DFT results

r2SCAN gives cubic Hg3S2F2 in I2_13, No. 199 a length of lattice vector a of 8.182 Å. When it is measured, a = 8.14 Å (cubic). PBE0 predicts that an O_P center (site 1 of 2) in monoclinic Al2PN in Cm, No. 8 (1 in every 9 substituted) (remark: doubtful: the moment doesn't fit the electron count, so bands are partly filled on this k-mesh) has a calculated max. energy gap near EF of 1.465 eV, a calculated occupied-unoccupied gap of 0.000 eV, a M_tot per cell of 0.750 Bohr magnetons and a max. atomic spin moment ms of 0.111 Bohr magnetons. PET-OMat-S (machine-learned potential) predicts that hexagonal PdHfSi in P-62m, No. 189 has an elastic stiffness c44 of 96.27 GPa, a Poisson's ratio (Voigt–Reuss–Hill average) of 0.305, a longitudinal acoustic velocity (polycrystalline average) of 4.919 km/s, a vt (polycrystal) of 2.604 km/s and a θD from elastic constants of 341.3 K. HSE06 gives the (11-20) surface plane of hexagonal Zr4C2SbS in P-6m2, No. 187 (8.5 Å thick layer) a work function Φ of 3.60 eV. HSE06 gives an Ir_Al center in Al2CuO4 spinel (Ir doping level: 25%) a M_tot per cell of 2 Bohr magnetons and a max. atomic spin moment ms of 0.530 Bohr magnetons. r2SCAN+rVV10 gives the (110) surface of Ti5NiGa4 in P4/mmm (3.9 Å film) a spin polarization near EF of 6.88 % and a max. atomic spin moment ms of 0.930 Bohr magnetons. r2SCAN gives V3Au2 in I4/mmm a DOS within ~0.2 eV of EF of 0.754 states/eV per atom. HISS+SOC gives the (11-20) surface of In3Ga2P2Sb3 in R3m (4.3 Å film) an ionisation energy of 5.63 eV.